First-principles data

Compound & Symmetry & System & Theory & Remark & Surface energy [J m⁻²] \\
\hline
ordered Hf0.5Zr0.5O2 (0 1 0) & P21/m, #11 & 3.6 Å thick film & SevenNet-l3i5+D3(BJ) (machine-learned potential) & - & 1.16 \\
Ni3Sn2Sb2 & C2/m & (001) surface, 5.0 Å film & DFT-r2SCAN & doubtful: it includes the strain energy of another functional's geometry & 0.43 \\
Zr2CO (1 1 0) & P4/mmm, #123 & 9.2 Å thick film & DFT-PBEsol & - & 1.50 \\
anti-rutile Ti2N (1 0 0) & - & 5.0 Å thick film & DFT-PBE & - & 2.62 \\
Rb2S3 (1 0 0) & Cmc21, #36 & 3.7 Å thick film & DFT-PBE & doubtful: it includes the strain energy of another functional's geometry & 0.32 \\
Ni2B (1 0 0) & I4/mcm, #140 & 9.9 Å thick film & DFT (LDA) & doubtful: it includes the strain energy of another functional's geometry & 3.30 \\
Fe2PtPd (1 0 0) & I4/mmm, #139 & 3.8 Å thick film & PET-OMat-S (machine-learned potential) & - & 1.92 \\
BaMgGe (1 0 0) & P4/nmm, #129 & 6.9 Å thick film & DFT-PBE & doubtful: it includes the strain energy of another functional's geometry & 0.76 \\
ZrSiTe (1 0 0) & P4/nmm, #129 & 9.2 Å thick film & PET-MAD-S 1.6 (machine-learned potential) & - & 1.50 \\
Li2AgAl (1 1 0) & F-43m, #216 & 8.8 Å thick film & PET-OMat-S (machine-learned potential) & - & 0.83 \\
w-BN (10-10) & P63mc, #186 & 13.2 Å thick film & RPBE & doubtful: it includes the strain energy of another functional's geometry & 2.04 \\
chalcopyrite MgSiAs2 & I-42d & (110) surface, 4.2 Å film & revPBE+D3(BJ) & doubtful: it includes the strain energy of another functional's geometry & 0.88 \\
PrFe2GaSb (1 0 0) & I4mm, #107 & 6.1 Å thick film & DFT (LDA) & doubtful & 1.79 \\
HfRhGa & P-62m & (10-10) surface, 12.5 Å film & DFT-PBE & - & 1.95 \\
B3N2P (1 0 0) & Imm2, #44 & 6.9 Å thick film & PET-OMat-S+D3(BJ) (machine-learned potential) & - & 1.61 \\
WRuO4 & Cmmm & (100) surface, 10.1 Å film & DFT-PBE & doubtful: it includes the strain energy of another functional's geometry & 1.51 \\
AgCuAu2Sn2 & Immm & (100) surface, 8.0 Å film & DFT-PBE & - & 0.64 \\
rutile-type IrO2 (0 0 1) & - & 7.9 Å thick film & DFT-PBEsol & - & 2.83 \\
TiAs (11-20) & P63/mmc, #194 & 5.4 Å thick film & PET-OMat-S (machine-learned potential) & - & 1.33 \\
ZrCuSiAs & P4/nmm & (100) surface, 3.6 Å film & RPBE & doubtful: it includes the strain energy of another functional's geometry & 1.33 \\
tetragonal GeS2 & I-42d & (110) surface, 13.8 Å film & PET-OMAD-S (machine-learned potential) & - & 0.56 \\
HfPtSi2 (1 0 0) & Pmn21, #31 & 6.2 Å thick film & PET-OMAD-S (machine-learned potential) & - & 1.33 \\
Pb4SnSe5 (11-20) & R-3m, #166 & 4.3 Å thick film & DFT-r2SCAN & doubtful: it includes the strain energy of another functional's geometry & 0.20 \\
Nb4C3 (11-20) & R-3m, #166 & 6.2 Å thick film & PET-OMAD-S (machine-learned potential) & doubtful: the cell isn't fully relaxed & 3.16 \\